{"formula": "WNb2TaSe8", "sg": "Pmm2", "case": "Ta_i⁰, 24-atom cell", "xc": "r2SCAN+rVV10", "density of states within about 0.4 eV of the Fermi energy [states/eV per atom]": 0.286}
{"formula": "LaYCrN4", "sg": "P21/m", "xc": "MACE-MPA-0 (machine-learned potential)", "remark": "without LO-TO splitting", "highest phonon wavenumber at q = 0 (without LO–TO splitting) [cm⁻¹]": 851}
{"formula": "Cr2Ti2C3(10-11) surface", "sg": "R-3m", "case": "12.7 Å film", "xc": "DFT (PBEsol)", "surface energy per unit area [J/m2]": 3.21}
{"formula": "AlCrTi4N2(11-20) surface", "sg": "P-6m2", "case": "7.3 Å film", "xc": "r2SCAN meta-GGA", "remark": "doubtful", "surface energy per unit area [J/m2]": 2.34}